Computed values

- RuU2C2 in I4/mmm, tetragonal: DFT (r2SCAN) maximum local moment m_max 0.88 μ_B, magnetic polarization J 0.00 T, magnitude of the spin polarization at the Fermi level 0.00 %
- MoBrCl3 in P-1, triclinic: r2SCAN+U+rVV10 maximum local moment m_max 1.44 μ_B, magnetic polarization J 0.00 T, ferromagnetic stabilization energy relative to the lowest competing magnetic order -20 meV per magnetic atom